## first transition state in the aqueous oxidation of the Si-H bond of Si(OH)-H on an edge of a ten-atom cage cut from silicon and capped with H, as on a (100) face (a cluster model of silicon) by H2O2 with HCl, 3 further explicit waters, etchant at 1 mol/L, its parts already together, multistep oxidation; at this point: Si-O forms and H transfer
B3LYP-D4/C-PCM results
internuclear distance of the scissile Si–H bond to the leaving group: 1.468 Å
magnitude of the imaginary wavenumber: 504 cm^-1
r(Si–O, forming): 2.504 Å
angle of the bond being formed to the leaving-group bond: 73 °

## transition state in the aqueous cleavage of the Si-H bond of SiH(SiH3)2-H (a cluster model of silicon) by HF, 1 further explicit water, etchant at 1 mol/L, direct path with no adduct; at this point: Si-F forms, Si-H breaks and H transfer
B3LYP-D4/C-PCM results
internuclear distance of the scissile Si–H bond to the leaving group: 1.593 Å
magnitude of the imaginary wavenumber: 136 cm^-1
r(Si–F, forming): 1.736 Å
angle of the bond being formed to the leaving-group bond: 83 °

## intermediate in the aqueous oxidation of the Si-H bond of Si(OSiH3)2(SiH3)-H (a cluster model of silicon's native oxide) by H2O2 with NH3, 3 further explicit waters, etchant at 1 mol/L, its parts already together, multistep oxidation; at this point: adduct
B3LYP-D4/C-PCM results
internuclear distance of the scissile Si–H bond to the leaving group: 1.490 Å

## the transition state of the gas-phase protolysis SiH2I2 + HN(CH3)2 → SiHI2N(CH3)2 + H2, singlet path
ωB97X-D3(BJ) results
length of the breaking Si–H bond: 1.86 Å
MBO of the breaking Si–H bond: 0.48
length of the breaking H–N bond: 1.28 Å
MBO of the breaking H–N bond: 0.38
length of the developing silicon–nitrogen bond: 1.83 Å
Mayer bond index for the forming Si-N bond: 0.81

## transition state in the aqueous cleavage of the Si-H bond of Si(CH3)3-H (a cluster model of hydrogen-rich SiC or SiCO) by HF2⁻, 3 further explicit waters, etchant at 1 mol/L, direct path with no adduct; at this point: Si-F forms, Si-H breaks and H transfer
B3LYP-D4/C-PCM results
internuclear distance of the scissile Si–H bond to the leaving group: 1.860 Å
magnitude of the imaginary wavenumber: 314 cm^-1
r(Si–F, forming): 1.805 Å
angle of the bond being formed to the leaving-group bond: 178 °

## second transition state in the aqueous cleavage of the Si-H bond of SiH(SiH3)2-H (a cluster model of silicon) by F⁻, 6 further explicit waters, etchant at 1 mol/L, associative path; at this point: Si-H breaks and H transfer
B3LYP-D4/C-PCM results
internuclear distance of the scissile Si–H bond to the leaving group: 2.095 Å
magnitude of the imaginary wavenumber: 424 cm^-1

## the second intermediate in the aqueous cleavage of the Si-H bond of Si(SiH3)(OH)2-H (a cluster model of silicon) by NH2O⁻, 3 further explicit waters, etchant at 1 mol/L, associative path; at this point: with the bond broken and a new group on the center
B3LYP-D4/C-PCM results
internuclear distance of the scissile Si–H bond to the leaving group: 3.497 Å

## first transition state in the aqueous cleavage of the Si-H bond of SiH(SiH3)2-H (a cluster model of silicon) by water, 6 further explicit waters, in pure water, associative path; at this point: Si-O forms and 2 H transfers
B3LYP-D4/C-PCM results
internuclear distance of the scissile Si–H bond to the leaving group: 1.600 Å
magnitude of the imaginary wavenumber: 634 cm^-1
r(Si–O, forming): 1.970 Å
angle of the bond being formed to the leaving-group bond: 176 °